Calculated properties

DFT-PBEsol run on dicopper tin trisulfide (Cu2SnS3) [Cm, No. 8], under uniaxial strain of +1% in the [100] direction finished: near-Fermi-level density of states (DOS, window half-width ≈ 0.4 eV) = 0.352 states/eV per atom, E_strained − E_unstrained = 0.344 meV per atom, uniaxial normal stress (compression negative) = 0.548 GPa